{"compound": "Al-terminated NiAl(100) surface with one Al atom at 2.9 Å depth replaced by B", "method": "rev-vdW-DF2", "remark": "this method missed its lab check on pure metals", "segregation energy (from the like site 5.7 Å deep, negative if this site is favored) [eV]": -0.15}
{"compound": "Ge", "space_group": "Fd-3m", "system": "oxygen interstitial at a coherent twin boundary (CTB) lying on (111), in the q = 0 charge state", "method": "PBEsol on rescaled r²SCAN geometries (VASP)", "remark": "not checked against measurements", "segregation energy (on the lowest site in the fault, negative if bound) [eV]": -0.093}